We ran r2SCAN meta-GGA on orthorhombic LaYRh6B4 (No. 47) and found that its orbital-resolved DOS at E_F for La 5d (eV⁻¹ per La atom) is 0.31, its orbital-resolved DOS at E_F for La 4f (eV⁻¹ per La atom) is 0.074, its orbital-resolved DOS at E_F for Y 4d (eV⁻¹ per Y atom) is 0.34, its orbital-resolved DOS at E_F for Rh 4d (eV⁻¹ per Rh atom) is 0.42 and its orbital-resolved DOS at E_F for B 2p (eV⁻¹ per B atom) is 0.27.

We ran HSE06 hybrid DFT on NaZnF4 (P21/c) and found that its computed VBM–CBM gap is 1.94 eV.

When MnFe6Ge6 (P6/mmm) is calculated with r2SCAN meta-GGA, the unscreened Drude plasma energy is 4.54 eV, the minimum Drude plasma frequency over polarization directions is 3.55 eV, the first (lowest) plasmon energy is 18.74 eV, the LSPR quality factor −ε′/ε″ (λ = 633 nm) is 0.10, the percentage of solar radiation absorbed by an opaque slab is 41 % and the VLT (10 nm film) is 25 %.

When orthorhombic Y3Rh4As4 (No. 71) is calculated with r2SCAN meta-GGA, the L* is 74, the a* value is 0.00, the CIELAB b* (+ yellow, − blue) is 0.00 and the metric chroma C*_ab is 0.00.

We ran r2SCAN+rVV10 on tetragonal Ba2PtSbN (No. 123) and found that its mean net atomic charge of Ba from Bader analysis is 1.33 e, its mean net atomic charge of Pt from Bader analysis is -0.09 e, its mean net atomic charge of Sb from Bader analysis is -1.38 e and its mean net atomic charge of N from Bader analysis is -1.18 e.

We ran r2SCAN meta-GGA on hexagonal LaCrGe3 (No. 194) and found that its plasma frequency ω_p is 2.08 eV, its Fermi velocity v_F (rms) is 3.63 ×10⁵ m/s, its electrical resistivity times electron MFP is 45.6 ×10⁻¹⁶ Ω m², its plasma frequency along the direction where it is lowest is 1.39 eV, its maximum plasma frequency is 2.35 eV and its figure of merit ρλ along the optimal transport axis is 36.5 ×10⁻¹⁶ Ω m².

When monoclinic KNa3U2Se6 (No. 12) is calculated with r2SCAN+rVV10 shifted to the HSE06 gap, the computed onset–gap separation (E_onset − E_gap) is 0.03 eV, the direct absorption onset at α = 10 μm⁻¹ is 2.91 eV, the direct absorption coefficient at 589 nm is 0.00 per μm and the theoretical maximum power conversion efficiency of a 0.5 μm thick solar cell from direct absorption is 11.0 %.

We ran r2SCAN meta-GGA on tetragonal Ti2Ni2PdPtAl2 (No. 115) and found that its maximum ρλ over the transport axes is 10.7 ×10⁻¹⁶ Ω m².

When monoclinic PdSeBr3 (No. 15) is calculated with r2SCAN+rVV10, the mean Pd Bader volume is 19.6 Å^3, the mean Se Bader volume is 23.7 Å^3 and the mean Br Bader volume is 35.1 Å^3.

When orthorhombic VNi2Rh5 (No. 42) is calculated with HSE06 hybrid DFT, the computed VBM–CBM gap is 0.00 eV.

We ran r2SCAN+rVV10 on rhombohedral FrRb2Au3P2 (No. 166) and found that its m_e* is 0.34 mₑ.

We ran r2SCAN meta-GGA on monoclinic LaMo2O7F (No. 13) and found that its energy above hull (E_hull) is 30 meV per atom, its cohesive energy of the solid is 5.95 eV per atom and its ρ_calc is 4.23 g/cm3.